{"compound": "GaCa2Si3", "space_group": "Pmm2, orthorhombic", "method": "mBEEF", "average DOS within approximately ±0.2 eV of the Fermi level [states/eV per atom]": 0.372}
{"compound": "Co3Ni2Ag", "space_group": "P4/mmm, tetragonal", "method": "DFT (LDA)", "average DOS within approximately ±0.2 eV of the Fermi level [states/eV per atom]": 1.331, "spin polarization P close to the Fermi level [%]": -77.46, "largest atomic spin magnetic moment [Bohr magnetons]": 1.680}
{"compound": "Ta4Nb4MnFe", "space_group": "Cmmm", "system": "+0.8% uniaxial strain along [010]", "method": "DFT-PBEsol", "average DOS within approximately ±0.2 eV of the Fermi level [states/eV per atom]": 0.766, "uniaxial stress (tension positive) [GPa]": 2.088}
{"compound": "Al3Co2", "space_group": "P-3m1, trigonal", "method": "optB88-vdW", "average DOS within approximately ±0.2 eV of the Fermi level [states/eV per atom]": 0.799, "Hill shear modulus [GPa]": 77.50, "VRH Young's modulus [GPa]": 196.3, "C11 [GPa]": 239.9, "C12 [GPa]": 99.10, "C13 [GPa]": 73.87}
{"compound": "MgRh2In", "space_group": "Fm-3m", "method": "DFT-HSE06", "average DOS within approximately ±0.2 eV of the Fermi level [states/eV per atom]": 0.262, "average band velocity magnitude at E_F [10⁵ m/s]": 8.850}
{"compound": "Zr2S3Te", "space_group": "P3m1", "system": "+1% biaxial strain in the (0001) plane, other dimensions held", "method": "DFT (LDA)", "average DOS within approximately ±0.2 eV of the Fermi level [states/eV per atom]": 0.253}
{"compound": "D022 TaPd3", "space_group": "I4/mmm", "system": "+2.4% uniaxial strain along [100]", "method": "v2-sregTM", "average DOS within approximately ±0.2 eV of the Fermi level [states/eV per atom]": 0.369, "average band velocity magnitude at E_F [10⁵ m/s]": 5.215}
{"compound": "NbCoMo4", "space_group": "Cmm2", "method": "DFT-r2SCAN", "remark": "doubtful: a missing or small moment may come from starting with too little spin, or none", "average DOS within approximately ±0.2 eV of the Fermi level [states/eV per atom]": 0.730}
{"compound": "Ge3Se", "space_group": "Cmcm, orthorhombic", "method": "WC", "average DOS within approximately ±0.2 eV of the Fermi level [states/eV per atom]": 0.451}
{"compound": "AgWTaTi", "space_group": "P4mm, tetragonal", "method": "AM05", "average DOS within approximately ±0.2 eV of the Fermi level [states/eV per atom]": 0.960, "average band velocity magnitude at E_F [10⁵ m/s]": 3.355}
{"compound": "Mo2WNb", "space_group": "P4/mmm, tetragonal", "method": "DFT (LDA)", "average DOS within approximately ±0.2 eV of the Fermi level [states/eV per atom]": 0.473, "average band velocity magnitude at E_F [10⁵ m/s]": 7.571}
{"compound": "ZrN", "space_group": "P-62m, hexagonal", "method": "DFT (LDA)", "average DOS within approximately ±0.2 eV of the Fermi level [states/eV per atom]": 0.666}
{"compound": "Ag2Pd3Mg", "space_group": "P-3m1, trigonal", "method": "PBEsol+SOC", "average DOS within approximately ±0.2 eV of the Fermi level [states/eV per atom]": 0.216}
{"compound": "Al2AgAu", "space_group": "P4/mmm, tetragonal", "method": "DFT-r2SCAN", "average DOS within approximately ±0.2 eV of the Fermi level [states/eV per atom]": 0.254, "intraband plasma frequency ω_p (isotropic average) [eV]": 8.200, "Drude plasma frequency for light polarized in the basal plane [eV]": 9.221, "free-carrier plasma energy in the c direction [eV]": 5.630, "⟨ρλ⟩ (orientational average) [10⁻¹⁶ Ω m²]": 9.843, "basal-plane ρλ [10⁻¹⁶ Ω m²]": 7.922}
{"compound": "SrAgGaN", "space_group": "P4/nmm", "system": "on the lattice of SrCuGaN", "method": "DFT-PBEsol", "remark": "doubtful", "average DOS within approximately ±0.2 eV of the Fermi level [states/eV per atom]": 0.216}
{"compound": "TaNb2Au6", "space_group": "R-3m", "system": "at 2 GPa", "method": "DFT-PBEsol", "average DOS within approximately ±0.2 eV of the Fermi level [states/eV per atom]": 0.291}